First-principles data

Ag2NiGaF8 (space group No. 10)
functional: r²SCAN+U
[101] hole mass: 6.4 m0
hole effective mass along the b axis: 22 m0

K2PtP2 (space group Cmcm)
functional: r²SCAN+rVV10
hole eff. mass (c direction): 0.14 m0
hole effective mass along the b axis: 17 m0
a-axis hole mass m_h,a: 35 m0

RbCdSbBr6 (space group No. 149)
functional: r²SCAN+rVV10
m_h (∥ ab): 13 m0
hole eff. mass (c direction): 6.5 m0

La4FeO8 (space group No. 65)
functional: r²SCAN+U
hole effective mass along the b axis: 3.0 m0
hole eff. mass (c direction): 4.4 m0
a-axis hole mass m_h,a: 8.1 m0

PdZrSe2 (space group P21/c)
functional: r²SCAN+rVV10
effective hole mass along a direction tilted 8° from the normal to the a–b plane: 0.34 m0
hole effective mass at 8° from the a axis: 0.85 m0
hole effective mass along the b axis: 2.5 m0

C24H28LiN8PrS4 (space group I-4)
functional: r²SCAN+rVV10
m_h (∥ ab): 4.4 m0

Na3Ca2NpS6 (space group No. 12)
functional: r²SCAN
effective mass of holes at 2° to the c-axis: 2.9 m0
hole effective mass along the b axis: 8.4 m0
hole eff. mass (2° from bc-plane normal): 14 m0

RbAuThS3 (space group Cmcm)
functional: r²SCAN+rVV10
a-axis hole mass m_h,a: 0.56 m0
hole eff. mass (c direction): 1.9 m0

K2PbPuBr8 (space group No. 10)
functional: r²SCAN+rVV10
[101] hole mass: 1.6 m0
hole effective mass along the b axis: 6.1 m0
hole mass m_h at 6 degrees from [10−1]: 19 m0

C3H7MnNO7 (space group No. 19)
functional: r²SCAN+U+rVV10
a-axis hole mass m_h,a: 35 m0

BaAl4O7 (space group No. 31)
functional: r²SCAN
hole eff. mass (c direction): 4.4 m0
hole effective mass along the b axis: 18 m0
a-axis hole mass m_h,a: 18 m0

NaTlCuCl6 (space group C2)
functional: r²SCAN+rVV10
hole mass m_h at 3 degrees from [10−1]: 1.4 m0